Task: estimate the MACE-MPA-0 (machine-learned potential) result for C1 Hf1 N4 Zr4 (R3m, rhombohedral).
Answer: volume per atom 12 A^3/atom